crystal	space group	case	method	remark	result
zinc-blende GaAs	F$\bar{4}$3m	As$_\text{Ga}$–O$_\text{As}$ complex, charge 0, spin 1/2, about C3v symmetry, nucleus: Ga with 1 O at 1.98 Å and 3 As at 2.45 to 2.51 Å, 3.82 Å from the atom with the most spin, mean of 3 alike	r2SCAN on HSE06 geometries	this charge is never the stable one; the cell is far too small for this state	integrated spin magnetization in the atom's Voronoi volume 0.052 electrons
diamond-cubic Ge	Fd-3m	C on Ge's site next to a vacancy of Ge, at the measured lattice, charge -1, spin 1/2, about Cs symmetry, nucleus: Ge with 4 Ge at 2.44 to 2.46 Å, 5.8 Å from the atom with the most spin, mean of 2 alike	DD-PBE0 on HSE06 geometries	sensitive to the k-mesh	integrated spin magnetization in the atom's Voronoi volume 0.015 electrons
monoclinic HfO2	P21/c	F on O's site next to La on Hf's site, charge -1, spin 1/2, on the O site with 3 Hf at a mean 2.08 Å, about C1 symmetry, nucleus: Hf with 7 O at 2.05 to 2.23 Å, 3.54 Å from the atom with the most spin	PBEsol on HSE06 geometries	this charge is never the stable one	integrated spin magnetization in the atom's Voronoi volume 0.015 electrons
4H-SiC	-	Rh$_\text{Si}$, 4H polytype, charge 0, spin 1/2, on the hexagonal site of Si, about Cs symmetry, nucleus: Si with 4 C at 1.87 to 1.89 Å, 3.12 Å from the atom with the most spin, mean of 2 alike	hybrid DFT (HSE06)	-	integrated spin magnetization in the atom's Voronoi volume 0.022 electrons; s contribution to the site's PAW-sphere spin magnetisation 0.002 electrons; p-orbital spin population in the atom's PAW sphere 0.003 electrons; d contribution to the site's PAW-sphere spin magnetisation 0.005 electrons